{"formula": "In-Ga-Zn oxide (amorphous, 5:1:3 metal atomic ratio)", "case": "O atom (neighbours Ga at 1.82 Å (which has 4 O), In at 2.07 Å (5 O), In at 2.19 Å (6 O)), defect-free, quenched sample 5", "xc": "HSE06 ΔSCF on r2SCAN geometries", "remark": "not checked against measurements; a learned potential made the glass", "O 1s XPS binding energy shift vs. the mean over O atoms in the defect-free film [eV]": 0.29}
{"formula": "Al3Ru2", "sg": "I4/mmm", "case": "unsupported (101) film with a thickness of 1.26 nm, made, 21 atomic layers, both faces Al-terminated and cut 0.58 Å above the next Al layer, 300 K, current along [1-1-1]", "xc": "PBEsol on rescaled r2SCAN geometries", "remark": "not checked against measurements", "width-normalized ballistic conductance [G₀/nm]": 5.27, "specific ballistic conductance Gb/A [×10¹⁵ S/m²]": 0.324, "ballistic G/A as a fraction of the bulk value": 0.977, "relative conductivity σ/σ_bulk (constant-τ approximation, same τ for both)": 0.751}